formula  symmetry  case  method  remark  result
CdIn2Se4  P-42m  +4.5% shear strain between [110] and [001]  GGA-PBEsol  -  average nearest-neighbor distance 2.608 angstrom; shortest Cd–neighbor distance in the first coordination shell 2.630 angstrom; distance from Cd to its farthest first-shell neighbor 2.651 angstrom
WSSe  P-6m2  P-6m2 order with 7% unlike pairs  optB88-vdW  doubtful: it includes the strain energy of another functional's geometry  configurational energy relative to the ordered P-6m2 structure containing 0% unlike pairs -0.702 meV atom⁻¹
VAsBr  -  sheet, both in-plane lattice constants changed by +3%  GGA-PBE  doubtful  WF 4.10 eV
orthorhombic La₂NCl₃  Ibam  (001) biaxial strain, ε = +1%  GGA-PBEsol  -  distance from Cl to its farthest first-shell neighbor 3.792 angstrom; out-of-plane strain ε_⊥ for the (001) orientation -0.486 %
tetragonal ordered Mg₀.₅Zn₀.₅O  P4/mmm  -  LDA+U  -  V/N 9.2 Å^3/atom
tetragonal SnTiS₄  I-4  +1.5% [001] uniaxial strain  GGA-PBEsol  -  energy relative to the unstrained structure 0.382 meV atom⁻¹; uniaxial tensile stress (negative in compression) 0.330 GPa
tetragonal NiPtFeMn  P4mm  -  PET-OMat-S (machine-learned potential)  -  V/N 13.1 Å^3/atom
hexagonal AuPt  P-6m2  ε_biax = +2.25% in the (0001) plane, all other strains zero  GGA-PBEsol  without LO-TO splitting  maximum zone-center phonon frequency (no LO-TO splitting) 152 cm^-1